| crystal | space group | case | functional | remark | result |
|---|---|---|---|---|---|
| hcp ruthenium(0001) / CsCl-structured OsSi(110) | - | bottom-up, matched 15:8 in-plane cells, ≤ 1.2% lattice strain, aligned close-packed directions | PBEsol with spin–orbit coupling + Landauer transport | the same calculation in r2SCAN missed its lab check on sharp joins of pure metals; an idealized interface | RA product 4.59 fΩ m²; mean probability of electron backscattering into the lower Ru for incidence from that side 90.3 %; averaged electron reflection probability from the overlying OsSi side 55.4 %; Landauer–Büttiker conductance per unit area 0.1587 ×10¹⁵ S/m² |
| isolated neutral Zn–Mo diatomic system | - | zero of energy at infinitely separated atoms, lowest electronic state obtained | scalar-relativistic LDA | not checked against measurements | E_int at R = 1.3 Å 34.79 eV; E_int at R = 1.4 Å 22.75 eV; E_int at R = 1.5 Å 15.04 eV; E_int at R = 1.6 Å 9.828 eV; E_int at R = 1.8 Å 4.021 eV; E_int at R = 2 Å 1.259 eV |
| clean (100) surface of silicon with p(2×2) ordering of buckled dimers | - | Si atom (bonded to 2 C and 2 Cl) of intact adsorbed SiMe2Cl2, coverage = 0.85/nm2 | r2SCAN ΔSCF on r2SCAN+rVV10 geometries | not checked against measurements; at best metastable, as a reacted form is lower; less sure, as electrons probably drifted into a level that the hole pulls down | core-level Si 2p3/2 binding-energy shift (relative to Si bonded to 2 C and 2 Cl in gaseous SiMe2Cl2) -0.34 eV; final-state (screening) part of the Si 2p3/2 shift (relative to Si bonded to 2 C and 2 Cl in gaseous SiMe2Cl2) -1.57 eV |
| H3PO4-mediated B–N bond hydrolysis in B(OH)2–NHSiH3 (SiBN cluster model) in water | - | 3 extra explicit H2O, [etchant] = 1 M, associative pathway | ωB97M-V/SMD//B3LYP-D4 | this method missed its lab check | ΔG‡ component at 25 °C from the electronic energy in vacuum 16.3 kJ mol⁻¹; implicit solvation term in ΔG‡ (25 °C) -23.1 kJ mol⁻¹; zero-point vibrational energy (ZPVE) contribution to the Gibbs energy of activation at 25 °C 13.2 kJ mol⁻¹; thermal enthalpy component of the free energy barrier at 25 °C -1.1 kJ mol⁻¹; -TΔS term in the Gibbs free energy barrier at 25 °C 55.4 kJ mol⁻¹ |
| (2,4-dimethylpentadienyl)(ethylcyclopentadienyl)ruthenium adsorbed on bare RuO2(110) | - | not dissociated, surface concentration 0.85E14 cm-2 | vdW-DF2 | the same calculation in r2SCAN+rVV10 missed its lab check | adsorption energy (negative if bound) -1.38 eV |
| 4H-SiC(0001), with one H on each top Si atom, after adsorbing 2.0 H per nm² | - | reaction H(g) → H(surface), 0.98 nm² cell | HSE06//r2SCAN+rVV10 | r2SCAN+rVV10 missed its lab check on metals; a rebuilt layer, which a real surface needn't reach; on the hexagonally stacked one of this polytype's two terraces | mean ΔE_rxn from zero up to this coverage -1.56 eV |
| a-TiO2 slab with 4.1 surface OH per nm² | - | inhibitor layer of trimethoxy(propyl)silane (bound by Si(nPr)(OMe)3 + H* → SiC5H13O2* + CH4O), supercell area 1.46 nm², surface density 0.7 molecules per nm² | r2SCAN+rVV10 | one patch of a glass that a learned potential made; sensitive to the site | highest occupied state of the slab referenced to the vacuum level -7.19 eV; lowest unoccupied state of the slab, referenced to vacuum -4.13 eV |
| amorphous InGaZnO_x (In/Ga/Zn molar ratio 2/2/1) | - | Zn atom (bonded to 4 O at 1.90 to 2.02 Å), quenched, defect-free, sample ID 5 | HSE06 on r2SCAN geometries | such values missed their lab check; a learned potential made the glass | ⁶⁷Zn quadrupolar coupling constant C_Q -14.4 MHz |
| reaction in which H2O2 oxidizes the Si-Si bond of the silicon model cluster SiH(SiH3)(OH)-SiH3 in water | - | one-step oxidation, [etchant] = 1 M, 3 extra explicit H2O | LC-ωPBE-D3(BJ)/SMD//B3LYP-D4 | this method missed its lab check | relative Gibbs energy of the pre-reactive complex (25 °C, separated reactants as zero) 24.0 kJ mol⁻¹; Gibbs energy of the transition state relative to the separated reactants (2 Si-O bonds form, Si-Si breaks, O-O breaks and 2 H transfers, 25 °C) 126.9 kJ/mol; product-complex free energy at 25 °C, referenced to the free reactants -501.6 kJ mol⁻¹ |
| a free-standing (011) film of 8 cation layers cut from monoclinic (P21/c) ZrO2 | - | with 3 HCl taken up on each face per 38 Å² cell | one-shot HSE06 on r2SCAN+rVV10 orbitals and geometries | not checked against measurements; sensitive to the arrangement of H | ionization energy shift with respect to the bare film (referenced to the bulk band edge, average of both faces) 1.72 eV |
| an antiparallel bilayer of ZrSe2 sliding from AbC AcB to AbC BaC stacking | - | at -2% biaxial strain, sites lettered from the bottom, anions in capitals | HSE06-D3(BJ) on r2SCAN+rVV10 geometries | not checked against measurements | change in the electrostatic potential step (top vacuum minus bottom vacuum) -137.8 mV; switchable P_2D (half the absolute change in vertical dipole per area) 0.610 pC/m |
| hydrogen-covered GaN(0001) | - | reaction GaCH3(g) → GaCH3* (adsorption of a growth species), 3/4 ML H, 1.05 nm² supercell | ωB97M-V//r2SCAN+rVV10 | not checked against measurements | energy change on adsorption ΔE -2.20 eV |
| Si0.5Ge0.5(100)-p(2×2) (clean, asymmetric-dimer model) | - | Si atom (in Cl2HSi; bonded to H and 2 Cl, and to Ge of the surface) of reacted SiHCl3 (split into Cl2HSi (on Ge) and Cl (on Si)), coverage = 0.82/nm2 | r2SCAN on r2SCAN+rVV10 geometries | one random arrangement of the alloy; other products may be lower | Si Bader charge (ground state) 2.13 e; Bader charge on Si in the core-hole state, including the charge of the hole 1.42 e; adsorbate's uptake of Bader electrons in response to core ionisation (overstates the charge transfer) 0.69 |
| amorphous In-Ga-Zn oxide (In:Ga:Zn = 5:1:3) | - | In atom (bonded to 6 O; 3.89 Å from the defect) at an O vacancy (charge +2; the missing O was bonded to 1 Ga and 2 Zn; nearest metals Zn at 2.4 Å, Zn at 2.5 Å, Ga at 2.7 Å, In at 2.9 Å and Ga at 3.4 Å) | r²SCAN | such values missed their lab check, which had only other elements; a learned potential made the glass; the sign means little, as η is near 1 | nuclear quadrupole interaction constant C_Q(¹¹⁵In) -132 MHz; quadrupolar asymmetry parameter ηQ 0.92 |
| a-C:H (36 at.% H, C96H54) | - | one CH4 molecule, bottleneck of one supercell, 17-atom C ring, centered 1.57 Å from the nearest atom of the pristine host, shortest guest–host distance 1.51 Å for H···H | transition-state theory on r2SCAN+rVV10 | not checked against measurements; the glass is a bond-switching model; a lower path may be missing; uncertain by an order of magnitude or more; a real film may be far more permeable | log10 of that cell's dilute-gas permeability in mol/(m s Pa) at 25 °C -66.3; log10 of that cell's dilute-gas permeability in mol/(m s Pa) at 200 °C -47.5; log10 of that cell's dilute-gas permeability in mol/(m s Pa) at 400 °C -37.8 |
| gas-phase dissociation BHMe → BH + CH3 | - | - | ωB97M-V//ωB97X-D3(BJ) | not checked against measurements | D_0 3.56 eV |
| gas-phase reaction ZrF2Cl2 → ZrF2Cl + Cl | - | - | ωB97M-V//PBE0-D3(BJ) | not checked against measurements | bond dissociation energy at 298 K (as an enthalpy) 486.8 kJ mol⁻¹; ΔG_rxn at 298 K and 1 bar 446 kJ mol⁻¹; ΔG_rxn at 500 K and 1 bar 418 kJ mol⁻¹; ΔG_rxn at 700 K and 1 bar 391 kJ mol⁻¹ |
| InGaZnO4 | P2/m | Co on Ga's site, Ga and Zn ordered in rows, charge +1, spin 3/2, about Cs symmetry, nucleus: In with 6 O at 2.15 to 2.31 Å, 3.68 Å from the atom with the most spin | DD-PBE0 on HSE06 geometries | the ground state is unsure; the isotropic part lacks core polarization | A_iso(¹¹⁵In) 5.71 MHz; ¹¹⁵In anisotropic HF coupling A_aniso (A∥ = A_iso + 2A_aniso) 0.24 MHz |
| the reaction SiCl2I2* → SiClI2* + Cl* on Si-terminated tetragonal MoSi2(112) | - | - | harmonic transition-state theory on optB88-vdW//rev-vdW-DF2 | the same calculation in rev-vdW-DF2 missed its lab check on barriers; an adsorbate has partly split; the path may rise further; the barrier may be far too high, as the path may not begin at the reactant's lowest pose; only an estimate, as no saddle converged | log10(k1/s⁻¹), forward step, T = 200 °C 8.4; log10(k1/s⁻¹), forward step, T = 300 °C 9.2; log10(k1/s⁻¹), forward step, T = 400 °C 9.8 |
| BF adsorbed on B-precovered Mo(110) with 23.2 B atoms per nm² | - | 1.12 nm² surface supercell | rev-vdW-DF2 | - | net atoms-in-molecules (AIM) charge of the adsorbate 0.34 e; Δφ on adsorption 0.06 eV; highest harmonic vibrational frequency of the adsorbate 1138 cm⁻¹ |
| conversion of adsorbed CH3C(CH2)NC and adsorbed oxygen into adsorbed CH3C(CH)NC and adsorbed OH on Ni(111) | - | - | harmonic transition-state theory on optB88-vdW//rev-vdW-DF2 | the same calculation in rev-vdW-DF2 missed its lab check on barriers | log10 of the forward rate coefficient in s⁻¹ per surface site at 200 °C, for unit coverages of the reactants 3.3; log10 of the forward rate coefficient in s⁻¹ per surface site at 300 °C, for unit coverages of the reactants 5.1; log10 of the forward rate coefficient in s⁻¹ per surface site at 400 °C, for unit coverages of the reactants 6.4; log10 of the reverse rate constant in s⁻¹ at 300 °C, per site at unit coverages 5.2 |
| the reaction CH3CHCH* → CH3CCH* + H* on Ru/Si-terminated CsCl-type RuSi(110) | - | - | harmonic transition-state theory on RPBE//rev-vdW-DF2 | - | log10(k1/s⁻¹), forward step, T = 200 °C 5.2; log10(k1/s⁻¹), forward step, T = 300 °C 6.6; log10(k1/s⁻¹), forward step, T = 400 °C 7.6; log10 of the reverse rate constant in s⁻¹ at 300 °C, per site at unit coverages 9.5 |
| acid dissociation [Ag(OH)(H2O)] ⇌ [Ag(OH)2]⁻ + H⁺ in water | - | - | ωB97M-V/C-PCM//B3LYP-D4 with no outer waters and a literature proton hydration energy | the same calculation in ωB97M-V/SMD missed its lab check | pK_a at 25 °C 12.5 |
| Mo3Si | Pm-3n | Mo-Si divacancy | RPBE | the same calculation in r2SCAN missed its lab check on diffusion in compounds | effective energy of formation of the defect at 300 °C, stoichiometric crystal 4.78 eV |
| elementary step CH3CH(CH2)CH3* + * → CH3C(CH2)CH3* + H* on Al3Ti(110) with Al termination | - | - | harmonic transition-state theory on RPBE//rev-vdW-DF2 | - | log10(k1/s⁻¹), forward step, T = 200 °C 3.0; log10(k1/s⁻¹), forward step, T = 300 °C 4.8; log10(k1/s⁻¹), forward step, T = 400 °C 6.0; log10 of the reverse rate constant in s⁻¹ at 300 °C, per site at unit coverages 7.4 |
| B-Ta2O5 | C2/c | Gd on Ta's site | HSE06 | - | nearest-neighbour Gd–O distance, charge state 0 2.11 Å; gadolinium displacement from the lattice site in the 0 charge state 0.40 Å; nearest-neighbour Gd–O distance, charge state -2 2.13 Å; gadolinium displacement from the lattice site in the -2 charge state 0.14 Å |
| solid Mo(C15H22)(CO)3 (C15H22 has SMILES Cc1ccc2c(c1)C(C)(C)CCCC2C) | - | molecular crystal, space group P212121, 4 formula units per primitive cell, hypothetical packing copied from the Cr analogue | r2SCAN-D4//rev-vdW-DF2 | the same calculation in rev-vdW-DF2 missed its lab check on differences between like compounds | electronic energy change on sublimation (no vibrational terms) 118.1 kJ mol⁻¹; approximate solid-to-gas enthalpy change at 298 K (static energy change − 2RT) 113.2 kJ mol⁻¹; van der Waals (D4) contribution to the static-lattice sublimation energy 69.7 kJ mol⁻¹ |
| the aqueous cleavage of the B-O bond of B(OH)2-OH by H2O2 (keeping its O-O bond) | - | 3 further explicit waters, etchant at 1 mol/L, associative path | B3LYP-D4/C-PCM | this method missed its lab check | free energy difference at 25 °C between the two points that fix the ωB97M-V barrier (upper minus lower) 56.9 kJ mol⁻¹ |
| the gas-phase reaction PMeCl2 → PCl2 + Me | - | - | a collision-limit estimate on r2SCAN-D4//PBE0-D3(BJ) | not checked against measurements | upper-limit estimate of log10(k∞ / s⁻¹) at T = 200 °C -11.1; upper-limit estimate of log10(k∞ / s⁻¹) at T = 300 °C -6.0; upper-limit estimate of log10(k∞ / s⁻¹) at T = 400 °C -2.4 |
| elementary step CH2CHCHC* + * → CHCHCHC* + H* on tetragonal WSi2(112) with Si termination | - | - | rev-vdW-DF2 | not checked against measurements; the surface itself rearranges | energy change of the surface reaction, each species adsorbed on its own 0.26 eV |
| Rh adatom on a free-standing 1H-TaS2 monolayer with a V_S2 column vacancy (top and bottom S of the same column missing) | - | - | rev-vdW-DF2 | not checked against measurements; leaving the opening costs more | through-sheet diffusion barrier from where the atom lands 1.56 eV |
| monoclinic HfO2 | P2_1/c, no. 14 | carbon–lutetium complex (C_O–Lu_Hf), net charge +2, oxygen site of coordination number 3, defect symmetry C1 | PBEsol at r2SCAN's lattice | - | length of the shortest C–O bond at the defect center 1.370 Å |